Q: What does DFT-PBEsol give for tetragonal CoSn$_{2}$ (cobalt distannide) (No. 140) (+1.5% biaxial strain in the (001) plane)?
A: The cell parameter a is 6.372 angstrom, the c is 5.352 angstrom, the ρ$_{calc}$ is 9.057 g/cc, the average nearest-neighbor distance ⟨d$_{NN}$⟩ is 2.710 angstrom, the shortest Co–neighbor distance in the first coordination shell is 2.676 angstrom and the maximum first-shell bond length around cobalt is 2.727 angstrom.
As measured, unstrained CoSn2 (C16, I4/mcm) has a = 6.35, c = 5.44 Å.